Simulation summary

At the r2SCAN level, NiCu2Si (I-4m2) shows an electronic density of states near the Fermi level (within about 0.2 eV) of 0.396 states/eV per atom and a Fermi velocity averaged over the Fermi surface of 7.382 10⁵ m/s. According to PBEsol, a (1 0 0)-oriented HfGe2BiO8 surface (I-4m2) (10.2 Å thick film) has an electronic density of states near the Fermi level (within about 0.2 eV) of 0.207 states/eV per atom. At the HSE06 level, a (100) surface slab of MgAgCu2 (~10 Å thick ({110} of the parent tetragonal lattice), outermost Ag replaced by Pd) (remark: doubtful) shows an electronic density of states near the Fermi level (within about 0.2 eV) of 0.271 states/eV per atom. At the WC level, Ag6Cu (R-3m) shows an electronic density of states near the Fermi level (within about 0.2 eV) of 0.265 states/eV per atom. At the BEEF-vdW level, a (1 0 0)-oriented Ti2VGe2 surface (P4/mbm) (6.5 Å thick film) shows an electronic density of states near the Fermi level (within about 0.2 eV) of 0.848 states/eV per atom, a DOS spin polarization near EF of -4.82 % and a max. atomic spin moment ms of 1.679 Bohr magnetons. According to LDA, a (10-10)-oriented La3Rh2NiSn3 surface (P-62m) (12.9 Å thick film) has an electronic density of states near the Fermi level (within about 0.2 eV) of 0.611 states/eV per atom. At the rMS-RPBEl level, a (0 0 1)-oriented BaRhIn2 surface (Cmcm) (4.0 Å thick film) shows an electronic density of states near the Fermi level (within about 0.2 eV) of 1.233 states/eV per atom. At the r2SCAN level, TiRu2Pt2Al3 (P4mm) shows an electronic density of states near the Fermi level (within about 0.2 eV) of 0.284 states/eV per atom. According to AM05, a (1 0 0)-oriented MgMnPd6 surface (I4mm) (7.8 Å thick film) has an electronic density of states near the Fermi level (within about 0.2 eV) of 0.870 states/eV per atom, a DOS spin polarization near EF of 2.91 % and a max. atomic spin moment ms of 4.065 Bohr magnetons. According to HSE12s, a (1 0 0)-oriented Ag7Cu2 surface (C2/m) (17.3 Å thick film) has an electronic density of states near the Fermi level (within about 0.2 eV) of 0.234 states/eV per atom. At the PBEsol level, a (1 0 1)-oriented Zr4CuGa surface (P4/mcc) (8.1 Å thick film) shows an electronic density of states near the Fermi level (within about 0.2 eV) of 1.082 states/eV per atom. At the r2SCAN level, a (0 0 1)-oriented YCo2In surface (Pmma) (14.1 Å thick film) shows an electronic density of states near the Fermi level (within about 0.2 eV) of 0.610 states/eV per atom, a DOS spin polarization near EF of -2.75 % and a max. atomic spin moment ms of 1.920 Bohr magnetons. According to HISS, a (1 0 0)-oriented Ti5ZnGa2 surface (I4/mmm) (7.9 Å thick film) has an electronic density of states near the Fermi level (within about 0.2 eV) of 0.556 states/eV per atom. According to HSE06, a (10-10)-oriented HfCoAl surface (P-62m) (5.9 Å thick film) (remark: doubtful) has an electronic density of states near the Fermi level (within about 0.2 eV) of 0.586 states/eV per atom. At the HLE17 level, PtPd (P-6m2) shows an electronic density of states near the Fermi level (within about 0.2 eV) of 1.939 states/eV per atom and a Fermi velocity averaged over the Fermi surface of 2.664 10⁵ m/s. According to r²SCAN+rVV10, the (0001) surface plane of copper germanide (Cu3Ge) (P63/mmc) (12.5 Å thick film) has an electronic density of states near the Fermi level (within about 0.2 eV) of 0.285 states/eV per atom.